Simulation summary

| Compound | System | Functional | Result |
|---|---|---|---|
| isolated neutral N–Na atom pair | lowest-energy spin-unrestricted solution found | scalar-relativistic r2SCAN | spin-squared expectation value ⟨S²⟩ at 0.07 Å 0.00; spin-squared expectation value ⟨S²⟩ at 0.1 Å 0.00; spin-squared expectation value ⟨S²⟩ at 0.125 Å 0.00; spin-squared expectation value ⟨S²⟩ at 0.15 Å 0.00; spin-squared expectation value ⟨S²⟩ at 0.2 Å 0.00; spin-squared expectation value ⟨S²⟩ at 0.25 Å 2.02 |
| isolated neutral Cd–Hg atom pair | lowest-energy spin-unrestricted solution found | scalar-relativistic r2SCAN | spin-squared expectation value ⟨S²⟩ at 2.6 Å 0.00; spin-squared expectation value ⟨S²⟩ at 2.8 Å 0.00; spin-squared expectation value ⟨S²⟩ at 3 Å 0.00 |
| isolated neutral S–Te atom pair | lowest-energy spin-unrestricted solution found | scalar-relativistic r2SCAN | spin-squared expectation value ⟨S²⟩ at 2.2 Å 2.01 |
| isolated neutral Tc–Pd atom pair | lowest-energy spin-unrestricted solution found | scalar-relativistic r2SCAN | spin-squared expectation value ⟨S²⟩ at 0.3 Å 0.75; spin-squared expectation value ⟨S²⟩ at 0.35 Å 3.76; spin-squared expectation value ⟨S²⟩ at 0.4 Å 0.79; spin-squared expectation value ⟨S²⟩ at 0.45 Å 3.90; spin-squared expectation value ⟨S²⟩ at 0.5 Å 8.80; spin-squared expectation value ⟨S²⟩ at 0.6 Å 4.17 |
| isolated neutral O–Y atom pair | lowest-energy spin-unrestricted solution found | scalar-relativistic r2SCAN | spin-squared expectation value ⟨S²⟩ at 0.45 Å 3.76; spin-squared expectation value ⟨S²⟩ at 0.5 Å 3.76; spin-squared expectation value ⟨S²⟩ at 0.6 Å 3.76; spin-squared expectation value ⟨S²⟩ at 0.7 Å 0.77; spin-squared expectation value ⟨S²⟩ at 0.8 Å 0.76; spin-squared expectation value ⟨S²⟩ at 0.9 Å 0.75 |
| isolated neutral O–Ne atom pair | lowest-energy spin-unrestricted solution found | scalar-relativistic r2SCAN | spin-squared expectation value ⟨S²⟩ at 2.2 Å 2.01; spin-squared expectation value ⟨S²⟩ at 2.4 Å 2.01; spin-squared expectation value ⟨S²⟩ at 2.6 Å 2.01 |
| an isolated pair of neutral K and Mo atoms | lowest electronic state found, spin-unrestricted | scalar-relativistic r2SCAN | spin-squared expectation value ⟨S²⟩ at 0.6 Å 0.76; spin-squared expectation value ⟨S²⟩ at 0.7 Å 0.76; spin-squared expectation value ⟨S²⟩ at 0.8 Å 0.76; spin-squared expectation value ⟨S²⟩ at 0.9 Å 0.75; spin-squared expectation value ⟨S²⟩ at 1 Å 3.76; spin-squared expectation value ⟨S²⟩ at 1.1 Å 3.76 |
| isolated neutral Na–Cr atom pair | lowest-energy spin-unrestricted solution found | scalar-relativistic r2SCAN | spin-squared expectation value ⟨S²⟩ at 1 Å 3.81; spin-squared expectation value ⟨S²⟩ at 1.1 Å 3.81; spin-squared expectation value ⟨S²⟩ at 1.2 Å 8.83; spin-squared expectation value ⟨S²⟩ at 1.3 Å 8.87; spin-squared expectation value ⟨S²⟩ at 1.4 Å 8.90; spin-squared expectation value ⟨S²⟩ at 1.5 Å 8.92 |
| isolated neutral P–Ti atom pair | lowest-energy spin-unrestricted solution found | scalar-relativistic r2SCAN | spin-squared expectation value ⟨S²⟩ at 0.15 Å 0.77; spin-squared expectation value ⟨S²⟩ at 0.2 Å 0.76; spin-squared expectation value ⟨S²⟩ at 0.25 Å 0.77; spin-squared expectation value ⟨S²⟩ at 0.3 Å 3.75; spin-squared expectation value ⟨S²⟩ at 0.35 Å 3.75; spin-squared expectation value ⟨S²⟩ at 0.4 Å 0.76 |
| isolated neutral He–Se atom pair | lowest-energy spin-unrestricted solution found | scalar-relativistic r2SCAN | spin-squared expectation value ⟨S²⟩ at 1.3 Å 0.00; spin-squared expectation value ⟨S²⟩ at 1.4 Å 0.00; spin-squared expectation value ⟨S²⟩ at 1.5 Å 0.00; spin-squared expectation value ⟨S²⟩ at 1.6 Å 0.00; spin-squared expectation value ⟨S²⟩ at 1.8 Å 2.01; spin-squared expectation value ⟨S²⟩ at 2 Å 2.01 |
| isolated neutral F–Cl atom pair | lowest-energy spin-unrestricted solution found | scalar-relativistic r2SCAN | spin-squared expectation value ⟨S²⟩ at 1.4 Å 0.00; spin-squared expectation value ⟨S²⟩ at 1.5 Å 0.00 |
| isolated neutral N–V atom pair | lowest-energy spin-unrestricted solution found | scalar-relativistic r2SCAN | spin-squared expectation value ⟨S²⟩ at 1.4 Å 2.02 |
| isolated neutral Ne–Pt atom pair | lowest-energy spin-unrestricted solution found | scalar-relativistic r2SCAN | spin-squared expectation value ⟨S²⟩ at 0.6 Å 0.00; spin-squared expectation value ⟨S²⟩ at 0.7 Å 0.47; spin-squared expectation value ⟨S²⟩ at 0.8 Å 0.48; spin-squared expectation value ⟨S²⟩ at 0.9 Å 0.00; spin-squared expectation value ⟨S²⟩ at 1 Å 0.00; spin-squared expectation value ⟨S²⟩ at 1.1 Å 0.00 |
| single gas-phase pair of neutral Ca atoms | lowest-energy spin-unrestricted solution found | scalar-relativistic r2SCAN | spin-squared expectation value ⟨S²⟩ at 1.1 Å 2.01; spin-squared expectation value ⟨S²⟩ at 1.2 Å 2.02; spin-squared expectation value ⟨S²⟩ at 1.3 Å 2.02; spin-squared expectation value ⟨S²⟩ at 1.4 Å 2.02; spin-squared expectation value ⟨S²⟩ at 1.5 Å 2.02; spin-squared expectation value ⟨S²⟩ at 1.6 Å 2.01 |
| isolated neutral Zn–Ga atom pair | lowest-energy spin-unrestricted solution found | scalar-relativistic r2SCAN | spin-squared expectation value ⟨S²⟩ at 1.2 Å 3.76; spin-squared expectation value ⟨S²⟩ at 1.3 Å 3.76; spin-squared expectation value ⟨S²⟩ at 1.4 Å 3.76; spin-squared expectation value ⟨S²⟩ at 1.5 Å 0.76; spin-squared expectation value ⟨S²⟩ at 1.6 Å 0.76; spin-squared expectation value ⟨S²⟩ at 1.8 Å 0.76 |
| an isolated pair of neutral V and Cu atoms | lowest electronic state found, spin-unrestricted | scalar-relativistic r2SCAN | spin-squared expectation value ⟨S²⟩ at 1.8 Å 6.03; spin-squared expectation value ⟨S²⟩ at 2 Å 6.04 |
| isolated neutral Ne–Ag atom pair | lowest-energy spin-unrestricted solution found | scalar-relativistic r2SCAN | spin-squared expectation value ⟨S²⟩ at 1.8 Å 0.75; spin-squared expectation value ⟨S²⟩ at 2 Å 0.75; spin-squared expectation value ⟨S²⟩ at 2.2 Å 0.75; spin-squared expectation value ⟨S²⟩ at 2.4 Å 0.75; spin-squared expectation value ⟨S²⟩ at 2.6 Å 0.75; spin-squared expectation value ⟨S²⟩ at 2.8 Å 0.75 |
| isolated neutral Ca–Cd atom pair | lowest-energy spin-unrestricted solution found | scalar-relativistic r2SCAN | spin-squared expectation value ⟨S²⟩ at 1.2 Å 2.02; spin-squared expectation value ⟨S²⟩ at 1.3 Å 2.01; spin-squared expectation value ⟨S²⟩ at 1.4 Å 2.01; spin-squared expectation value ⟨S²⟩ at 1.5 Å 2.01; spin-squared expectation value ⟨S²⟩ at 1.6 Å 2.01; spin-squared expectation value ⟨S²⟩ at 1.8 Å 2.01 |
| isolated neutral F–Re atom pair | lowest-energy spin-unrestricted solution found | scalar-relativistic r2SCAN | spin-squared expectation value ⟨S²⟩ at 1.1 Å 0.00; spin-squared expectation value ⟨S²⟩ at 1.2 Å 0.00; spin-squared expectation value ⟨S²⟩ at 1.3 Å 0.00; spin-squared expectation value ⟨S²⟩ at 1.4 Å 2.01; spin-squared expectation value ⟨S²⟩ at 1.5 Å 6.03; spin-squared expectation value ⟨S²⟩ at 1.6 Å 6.03 |
| isolated neutral Rh–In atom pair | lowest-energy spin-unrestricted solution found | scalar-relativistic r2SCAN | spin-squared expectation value ⟨S²⟩ at 0.35 Å 2.49; spin-squared expectation value ⟨S²⟩ at 0.4 Å 6.11; spin-squared expectation value ⟨S²⟩ at 0.45 Å 6.03; spin-squared expectation value ⟨S²⟩ at 0.5 Å 12.02; spin-squared expectation value ⟨S²⟩ at 0.6 Å 0.00; spin-squared expectation value ⟨S²⟩ at 0.7 Å 0.00 |
| an isolated pair of neutral La and Bi atoms | lowest electronic state found, spin-unrestricted | scalar-relativistic r2SCAN | spin-squared expectation value ⟨S²⟩ at 2.6 Å 0.00 |
| isolated neutral Ni–Pb atom pair | lowest-energy spin-unrestricted solution found | scalar-relativistic r2SCAN | spin-squared expectation value ⟨S²⟩ at 0.35 Å 6.01; spin-squared expectation value ⟨S²⟩ at 0.4 Å 2.02; spin-squared expectation value ⟨S²⟩ at 0.45 Å 2.01; spin-squared expectation value ⟨S²⟩ at 0.5 Å 2.01; spin-squared expectation value ⟨S²⟩ at 0.6 Å 2.01; spin-squared expectation value ⟨S²⟩ at 0.7 Å 2.01 |
| isolated neutral P–Os atom pair | lowest-energy spin-unrestricted solution found | scalar-relativistic r2SCAN | spin-squared expectation value ⟨S²⟩ at 0.25 Å 0.76; spin-squared expectation value ⟨S²⟩ at 0.3 Å 3.75; spin-squared expectation value ⟨S²⟩ at 0.35 Å 3.75; spin-squared expectation value ⟨S²⟩ at 0.4 Å 0.76; spin-squared expectation value ⟨S²⟩ at 0.45 Å 0.76; spin-squared expectation value ⟨S²⟩ at 0.5 Å 0.76 |
| isolated neutral Kr–Rb atom pair | lowest-energy spin-unrestricted solution found | scalar-relativistic r2SCAN | spin-squared expectation value ⟨S²⟩ at 1.3 Å 3.75; spin-squared expectation value ⟨S²⟩ at 1.4 Å 0.76; spin-squared expectation value ⟨S²⟩ at 1.5 Å 0.75; spin-squared expectation value ⟨S²⟩ at 1.6 Å 0.75; spin-squared expectation value ⟨S²⟩ at 1.8 Å 0.75; spin-squared expectation value ⟨S²⟩ at 2 Å 0.75 |